## wurtzite AlN, O_N–O_N center, charge +1, spin 1/2, about Cs symmetry, nucleus: Al with 3 N at 1.85 to 1.88 Å and 1 O at 1.87 Å, 3.21 Å from the atom with the most spin, mean of 2 alike
DD-PBE0 on HSE06 geometries results
remark: this charge is never the stable one
aluminum-27 nuclear quadrupole coupling eQV_zz/h: 10.5 MHz
site spin magnetisation (Voronoi-cell integration): 0.010 electrons